Computed values

[Meep, on r2SCAN with the gap of HSE06] thortveitite (O₇Sc₂Si₂) [C2/m]: wire-grid extinction ratio at 193 nm = 0.1 dB, wire-grid transmittance at 193 nm = 95 %
[Meep, on r2SCAN+rVV10] BiPd₂Sn [Pmmn]: wire-grid extinction ratio at 193 nm = 13.8 dB, wire-grid transmittance at 193 nm = 26 %
[Meep, on r2SCAN+rVV10] Hg₂In₅Te₂ [Cmce]: wire-grid extinction ratio at 193 nm = 3.8 dB, wire-grid transmittance at 193 nm = 24 %
[Meep, on r2SCAN with the gap of HSE06] La6Al11NbO28 [C2]: wire-grid extinction ratio at 193 nm = 6.3 dB, wire-grid transmittance at 193 nm = 67 %
[Meep, on r2SCAN+rVV10] Ga4Te [I4/m], gap: HSE06, wavelength: 193, period: 100, width: 30, height: 300: wire-grid extinction ratio at 193 nm = 10.3 dB, wire-grid transmittance at 193 nm = 20 %
[Meep, on r2SCAN+rVV10 with the gap of HSE06] Ga₂SrTe₄ [Cccm]: wire-grid extinction ratio at 193 nm = 21.6 dB, wire-grid transmittance at 193 nm = 33 %
[Meep, on r2SCAN+U with the gap of HSE06] rhombohedral O₁₂S₃V₂: wire-grid extinction ratio at 193 nm = 5.2 dB, wire-grid transmittance at 193 nm = 69 %
[Meep, on r2SCAN] InTi₆Zn₅ [Immm]: wire-grid extinction ratio at 193 nm = 20.5 dB, wire-grid transmittance at 193 nm = 35 %
[Meep, on r2SCAN with the gap of HSE06] FLuO₃Se [P1̄]: wire-grid extinction ratio at 193 nm = 9.7 dB, wire-grid transmittance at 193 nm = 56 %
[Meep, on r2SCAN] CaCuSn [F4̄3m]: wire-grid extinction ratio at 193 nm = 10.1 dB, wire-grid transmittance at 193 nm = 27 %
[Meep, on r2SCAN+rVV10] Bi₃La₂Sn₃ [Pmmm]: wire-grid extinction ratio at 193 nm = 10.4 dB, wire-grid transmittance at 193 nm = 29 %
[Meep, on r2SCAN with the gap of HSE06] As₂GeTe₄ [R3̄m]: wire-grid extinction ratio at 193 nm = 12.9 dB, wire-grid transmittance at 193 nm = 24 %
[Meep, on r2SCAN] AuNSr₂ [Cmcm]: wire-grid extinction ratio at 193 nm = 7.0 dB, wire-grid transmittance at 193 nm = 25 %
[Meep, on r2SCAN+rVV10 with the gap of G0W0 from r2SCAN] La3O3Se [R-3], gap: G0W0, wavelength: 193, period: 100, width: 30, height: 150: wire-grid extinction ratio at 193 nm = 38.1 dB, wire-grid transmittance at 193 nm = 25 %
[Meep, on r2SCAN with the gap of HSE06] BaHfN2 [P4/nmm]: wire-grid extinction ratio at 193 nm = 35.6 dB, wire-grid transmittance at 193 nm = 25 %
[Meep, on r2SCAN with the gap of HSE06] CuPdF4 [C2/m]: wire-grid extinction ratio at 193 nm = 6.5 dB, wire-grid transmittance at 193 nm = 32 %
[Meep, on r2SCAN] Ga₂Ni₂Si [P3̄m1], gap: HSE06, wavelength: 193, period: 100, width: 30, height: 150: wire-grid extinction ratio at 193 nm = 20.4 dB, wire-grid transmittance at 193 nm = 32 %
[Meep, on r2SCAN with the gap of HSE06] GaLaO₄Sr [P2₁2₁2₁]: wire-grid extinction ratio at 193 nm = 5.8 dB, wire-grid transmittance at 193 nm = 62 %
[Meep, on r2SCAN] OTi₄ [Pmmm]: wire-grid extinction ratio at 193 nm = 8.1 dB, wire-grid transmittance at 193 nm = 24 %
[Meep, on r2SCAN] Cd11In [I41/amd]: wire-grid extinction ratio at 193 nm = -4.2 dB, wire-grid transmittance at 193 nm = 20 %
[Meep, on r2SCAN+U with the gap of HSE06] HfO₆V₂ [C2/m]: wire-grid extinction ratio at 193 nm = 29.6 dB, wire-grid transmittance at 193 nm = 22 %
[Meep, on r2SCAN+rVV10 with the gap of HSE06] BiSb₇Te₁₂ [C2/m]: wire-grid extinction ratio at 193 nm = 10.4 dB, wire-grid transmittance at 193 nm = 23 %
[Meep, on r2SCAN with the gap of HSE06] GdTeBr [Pmmn]: wire-grid extinction ratio at 193 nm = 36.7 dB, wire-grid transmittance at 193 nm = 28 %
[Meep, on r2SCAN with the gap of HSE06] CuO₆V₂ [P1̄]: wire-grid extinction ratio at 193 nm = 42.1 dB, wire-grid transmittance at 193 nm = 26 %